Calculated properties

Calculations on the reaction Ti(N(CH3)2)2Cl* → Ti(N(CH3)2)Cl* + N(CH3)2* on Al-terminated γ-TiAl(110) with rev-vdW-DF2 (remark: this method puts whole depositions too far uphill) yield a surface reaction energy ΔE, each adsorbate in its own cell of 0.22 eV. Calculations on an O atom (neighbours Ga at 1.90 Å (which has 5 O), Ga at 2.00 Å (5 O), Ga at 2.09 Å (5 O), Ga at 2.16 Å (4 O); 2.52 Å from the defect) at an O vacancy holding one H (charge 0; as H on metal; the missing O was bonded to 3 Ga; nearest metals Ga at 1.9 Å, Ga at 2.0 Å, Ga at 2.4 Å, Ga at 3.4 Å and Ga at 3.6 Å) in amorphous Ga2O3 with HSE06 on r²SCAN geometries (remark: a learned potential made the glass; it may ionize in a larger cell; this form is never the stable one in HSE06) yield a site-projected s spin magnetisation (PAW sphere) of 0.009 electrons and a l = 1 projected spin population in the atom's PAW augmentation sphere of 0.039 electrons. With scalar-relativistic r²SCAN, we obtain for an isolated pair of neutral As and Zr atoms (lowest electronic state found, the interaction energy over the bare nuclei's repulsion) (remark: not checked against measurements) a Coulomb screening function at an internuclear distance of 0.7 Å of 0.0232, a Coulomb screening function at an internuclear distance of 0.8 Å of 0.0161 and a Coulomb screening function at an internuclear distance of 0.9 Å of 0.0116. With HISS + transition-state theory with a kT/h prefactor, we obtain for a single O vacancy in the near-interface region of an amorphous Al2O3/(-201)-oriented β-Ga2O3 structure (1.1 Å into the β-Ga2O3 from interface 1, total charge +1, reaction: H in the O vacancy → the vacancy + H on a nearby anion) (remark: one path at one site in one model; the products have a lower arrangement; not checked against measurements) a log10 k_−1 (k_−1 in s⁻¹, reverse step, ZPE-corrected) at 125 °C of 9.4 and a log10 k_−1 (k_−1 in s⁻¹, reverse step, ZPE-corrected) at 400 °C of 11.1. Calculations on aluminum-doped Hf0.5Zr0.5O2 in the polar Pca2_1 phase, Al on 6.25% of cation sites with compensating V_O on 1.56% of O sites ((001) film, in-plane biaxial strain -3%, a single quasi-random Hf15Zr15Al2O63 configuration) with HSE06 on r²SCAN+rVV10 geometries (remark: not checked against measurements) yield a computed bandgap energy (counting any defect levels) of 5.30 eV. Calculations on the N-Ge pair (N_{i}–Ge_{Al}) in AlN (charge -2, atom: Ge with 4 N at 1.76 to 1.91 Å, part of the defect) with PBEsol ΔSCF on r²SCAN geometries (remark: such values missed their lab check) yield a Ge 2p BE shift referenced to the germanium-on-aluminum defect with charge +1 of -1.98 eV. Calculations on an Mg(0001) substrate with a pseudomorphic W coating (1 atomic layer) with r²SCAN+rVV10 yield a work function Φ of 5.13 eV, a nearest-neighbour distance between first-layer atoms and substrate Mg atoms of 2.87 Å, a surface-layer spin moment per atom, magnitude, from Hirshfeld analysis of 0.64 μ_B and a surface-layer d-band centre with respect to the Fermi level of 0.17 eV. With LC-ωPBE-D3(BJ)/SMD//B3LYP-D4 with no outer waters, we obtain for [Ga(H2O)6]³⁺ + C7H5O2⁻ ⇌ [Ga(C7H5O2)(H2O)5]²⁺ + H2O in water (ligand, in any protonation state: benzoate) (remark: the same calculation in ωB97M-V/SMD missed its lab check; the method's mean absolute error on like measurements is 8.8 log units) a lg K for complex formation at 25 °C of 13.6. Calculations on N substituting for O in MgO (energetically preferred configuration in each charge state) with DD-r²SCAN (remark: the supercell may bias an open shell's anisotropy; not checked against measurements) yield a dE_f/dε for biaxial strain in the (001) plane, tension positive, q = 0 of -49 meV/%, a rate of change of the formation energy with uniaxial-stress tensile strain along [110], q = 0, lowest value over orientations of -45 meV/% and a rate of change of the formation energy with uniaxial-stress tensile strain along [110], q = 0, highest value over orientations of -1 meV/%. With GGA-PBEsol, we obtain for the Σ21(541)[-111] STGB in fcc Cu (remark: the same calculation in r2SCAN missed its lab check) a grain-boundary energy, γ_GB of 0.896 J/m^2. With B2GP-PLYP-D3(BJ)//ωB97X-D3(BJ), we obtain for the gas-phase dissociation SnMe2Br2 → SnMeBr2 + CH3 (remark: not checked against measurements) a bond strength (BDE, 0 K) of 2.79 eV. With RPBE//rev-vdW-DF2, we obtain for the SiH3 adlayer on the Si-terminated TiSi(210) surface (b < c < a) (slab area 0.97 × 10⁻¹⁴ cm² per cell) (remark: not checked against measurements; at best metastable in rev-vdW-DF2) an E_form per adsorbate (mean, 7.2 nm⁻², reference states SiH4(g), H2(g)) of 0.03 eV.